DFT results

formula; symmetry; case; theory; computed minimum direct band gap [eV]; observed
Ca2SbH; #187; at 6 GPa; HSE06@PBE; 2.504; -
Li2HfMoO6; #5; (010) biaxial strain, ε = -1.6%; PBE0@PBE; 5.204; -
GeSiN2O; #8; (001) biaxial strain, ε = -1%; GLLB-SC; 6.050; -
MgInAlO4; #160; -; PBE0; 4.970; -
In4Se3S; #156; (0001) biaxial strain, ε∥ = +1.5%, ε⊥ = 0; HSE06@PBE; 0.856; -
YNbO4; Cmmm; at 6 GPa; HSE06@PBE; 4.516; YNbO4 (C2/c) at ambient pressure: band gap 4.1 eV
bismuth trichloride (BiCl3); #221; (001) biaxial strain, ε = +1%; HSEsol; 1.584; -
GeSi5; I-4m2; at 2 GPa; PBE0@PBE; 1.722; -
Zn4Si3GeN8; #1; -; PBE0@PBE; 5.372; -
Al3PAs2; #44; -; DFT-PBEsol; 1.458; -
PbBi2Te4; -; sheet; HSE06@PBE; 1.524; -
Hf3Se5Te; -; sheet, uniaxially strained by +1.6% along a shortest lattice vector; HSE06@PBE; 2.095; -